[PET-MAD-S 1.6 (machine-learned potential)] orthorhombic AsBiGaIn (Pmm2, no. 25), SL with (m, n) = (1, 1): formation energy = -0.17 eV per atom
[TPSS] rhombohedral GeLi2Lu2Pd2Si (R3m, no. 160), SL with (m, n) = (1, 1) (remark: doubtful: it includes the strain energy of another functional's geometry): formation energy = -0.75 eV per atom
[optPBE-vdW] cubic CdFe3 (Pm-3n, no. 223): formation energy = 0.37 eV per atom
[MS2] monoclinic BCW4 (P2/c, no. 13), SL with (m, n) = (1, 1) (remark: doubtful: it includes the strain energy of another functional's geometry): formation energy = 0.00 eV per atom
[SevenNet-0 (machine-learned potential)] LaWFe (Imma): formation energy = 0.16 eV per atom
[PBEsol] orthorhombic Nb2NiRu (Pmmm, no. 47), SL with (m, n) = (3, 3): formation energy = -0.16 eV per atom
[MACE-MPA-0 (machine-learned potential)] hexagonal EuGeZn (P63/mmc, no. 194): formation energy = -0.58 eV per atom
[r2SCAN] tetragonal Cs3Cu2I (P4/mmm, no. 123): formation energy = -0.30 eV per atom
[vdW-DF-cx] NbIn (R-3m) (remark: doubtful: it includes the strain energy of another functional's geometry): formation energy = 0.28 eV per atom
[MS1] HfZrNi2Si2Ge2 (Pmm2), 1 + 1 superlattice (remark: doubtful: it includes the strain energy of another functional's geometry): formation energy = -0.56 eV per atom
[MACE-MPA-0 (machine-learned potential)] hexagonal LuN2Ta (P63/mmc, no. 194): formation energy = -1.64 eV per atom
[SevenNet-0 (machine-learned potential)] orthorhombic Co2SiY (Cmcm, no. 63): formation energy = -0.63 eV per atom
[PET-OMat-S (machine-learned potential)] tetragonal CoNbTiW (P4mm, no. 99): formation energy = -0.09 eV per atom
[PBEsol] orthorhombic CoMoRhW (Pmmm, no. 47), SL with (m, n) = (2, 2): formation energy = -0.09 eV per atom
[r2SCAN] hexagonal FeRh3 (P63/mmc, no. 194) (remark: doubtful): formation energy = -0.08 eV per atom
[PBEsol] orthorhombic Ga2S2Se2Zn (Cmm2, no. 35), SL with (m, n) = (1, 1): formation energy = -0.67 eV per atom